Calculated properties

Crystal	Space group	Method	Volume per atom [A^3/atom]
RbAgSe	P4/nmm	AM05	28